{"formula": "Ag3 In2 O12 P3", "sg": "C2/c", "case": "neutral v_O, 8f site at (0.14, 0.07, 0.33), O-rich conditions", "xc": "r2SCAN meta-GGA", "defect formation energy [eV]": 3.60}
{"formula": "Ni1 Pd4", "sg": "I4/mmm", "case": "neutral v_Ni, Ni-rich conditions", "xc": "r2SCAN meta-GGA", "defect formation energy [eV]": 1.09}
{"formula": "Cu1 Si4 Zr2", "sg": "Cmcm", "case": "neutral v_Cu, Cu-rich conditions", "xc": "r2SCAN meta-GGA", "defect formation energy [eV]": 1.42}
{"formula": "Ga3 Ta5", "sg": "I4/mcm", "case": "neutral v_Ga, 4a site (0, 0, 0.25), Ga-rich conditions", "xc": "r2SCAN meta-GGA", "defect formation energy [eV]": 2.99}
{"formula": "K2NiF4-type Sr2MnO4", "case": "neutral v_Mn, Mn-rich conditions", "xc": "r²SCAN+U", "defect formation energy [eV]": 9.48}
{"formula": "tetradymite (Bi2Te2S)", "sg": "R-3m", "case": "neutral S vacancy, S-rich", "xc": "r²SCAN+rVV10", "defect formation energy [eV]": 2.22}
{"formula": "Cr1 Nb4 S8", "sg": "P63/mmc", "case": "neutral v_Cr, Cr-rich conditions", "xc": "r2SCAN meta-GGA", "defect formation energy [eV]": 2.51}
{"formula": "N8 Si1 Ti7", "sg": "Fm-3m", "case": "neutral v_Si, Si-rich conditions", "xc": "r2SCAN meta-GGA", "defect formation energy [eV]": -2.03}
{"formula": "B1 Cs3 P2", "sg": "C2/c", "case": "neutral v_Cs, Wyckoff position 4e at (0, 0.16, 0.25), Cs-rich limit", "xc": "r²SCAN+rVV10", "defect formation energy [eV]": 2.35}
{"formula": "Fe1 S6 Ta3", "sg": "P6322", "case": "neutral v_Fe, Fe-rich conditions", "xc": "r2SCAN meta-GGA", "defect formation energy [eV]": 0.64}
{"formula": "beta-quartz SiO2", "case": "neutral v_Si, Si-rich conditions", "xc": "r2SCAN meta-GGA", "defect formation energy [eV]": 15.51}
{"formula": "GaRuO4", "sg": "P21/c", "case": "neutral Ga vacancy, Ga-rich", "xc": "r2SCAN meta-GGA", "defect formation energy [eV]": 7.48}
{"formula": "alpha-Nb2C", "sg": "Pnma", "case": "neutral v_C, C-rich conditions", "xc": "r2SCAN meta-GGA", "defect formation energy [eV]": 3.18}
{"formula": "Te4 Ti5", "sg": "I4/m", "case": "neutral v_Ti, 8h position, fractional coordinates 0.32, 0.39, 0, under titanium-rich conditions", "xc": "r2SCAN meta-GGA", "defect formation energy [eV]": 0.91}
{"formula": "cubic BaSnO3", "sg": "Pm-3m", "case": "neutral v_Sn, Sn-rich conditions", "xc": "r2SCAN meta-GGA", "defect formation energy [eV]": 10.47}
{"formula": "Br6 Ca1 La1 Rb1", "sg": "P-31c", "case": "neutral v_Rb, Rb-rich conditions", "xc": "r²SCAN+rVV10", "defect formation energy [eV]": 5.76}
{"formula": "As1 S4 Sc5", "sg": "Immm", "case": "neutral v_S, 4j site at (0.5, 0, 0.3), S-rich conditions", "xc": "r2SCAN meta-GGA", "defect formation energy [eV]": 4.33}
{"formula": "B2 Ba1 O13 S3", "sg": "Pnma", "case": "neutral v_S, under sulfur-rich conditions, 8d position at fractional coordinates 0.15, 0.56, 0.06", "xc": "r2SCAN meta-GGA", "defect formation energy [eV]": 8.26}
{"formula": "C2 Ga1 Ge1 Mn4", "sg": "P-6m2", "case": "neutral v_Mn, Wyckoff position 2g (0, 0, 0.34), Mn-rich limit", "xc": "r2SCAN meta-GGA", "defect formation energy [eV]": 1.57}
{"formula": "Ag1 La2 N1 Ru1", "sg": "P4/mmm", "case": "neutral v_Ru, Ru-rich conditions", "xc": "r2SCAN meta-GGA", "defect formation energy [eV]": 2.07}
{"formula": "O6 Sc1 Y3", "sg": "R-3", "case": "neutral v_O, 18f site at (0.03, 0.21, 0.4), O-rich conditions", "xc": "r2SCAN meta-GGA", "defect formation energy [eV]": 6.99}
{"formula": "Nb1 Ni1 Te5", "sg": "Cmcm", "case": "neutral v_Te, 8f site at (0, 0.4, 0.07), Te-rich conditions", "xc": "r²SCAN+rVV10", "defect formation energy [eV]": 1.76}
{"formula": "Cu1 Se2", "sg": "Pa-3", "case": "neutral v_Se, Se-rich conditions", "xc": "r2SCAN meta-GGA", "defect formation energy [eV]": 0.78}
{"formula": "F6 Mn1 Nb1", "sg": "Fm-3m", "case": "neutral v_Mn, Mn-rich conditions", "xc": "r²SCAN+U", "defect formation energy [eV]": 1.21}
{"formula": "defect chalcopyrite ZnGa2Se4", "case": "neutral v_Se, Se-rich conditions", "xc": "r2SCAN meta-GGA", "defect formation energy [eV]": 2.75}
{"formula": "Al3 In1 P4", "sg": "P-43m", "case": "neutral v_P, P-rich conditions", "xc": "r2SCAN meta-GGA", "defect formation energy [eV]": 4.09}
{"formula": "Bi3 In5 S12", "sg": "C2/m", "case": "neutral v_Bi, 4i, frac. coords. 0.45 0 0.29, μ_Bi at the Bi-rich limit", "xc": "r2SCAN meta-GGA", "defect formation energy [eV]": 2.82}
{"formula": "Ca2 Ge4 Ir3 Mn1", "sg": "P-4m2", "case": "neutral v_Ca, Ca-rich conditions", "xc": "r2SCAN meta-GGA", "defect formation energy [eV]": 3.49}
{"formula": "Sr2Bi2O2Se3", "sg": "C2/m", "case": "neutral Bi vacancy, Bi-rich", "xc": "r2SCAN meta-GGA", "defect formation energy [eV]": 3.85}
{"formula": "monoclinic As2Se3", "sg": "P21/c", "case": "neutral Se vacancy, site 4e at 0.13 0.62 0.6, Se-rich", "xc": "r²SCAN+rVV10", "defect formation energy [eV]": 0.99}
{"formula": "Al1 Cu1 Hg2 Se4", "sg": "I-4", "case": "neutral v_Cu, Cu-rich conditions", "xc": "r²SCAN+rVV10", "defect formation energy [eV]": 0.39}
{"formula": "Ga2 Mn2 Si1", "sg": "P-3m1", "case": "neutral v_Si, Si-rich conditions", "xc": "r2SCAN meta-GGA", "defect formation energy [eV]": 1.52}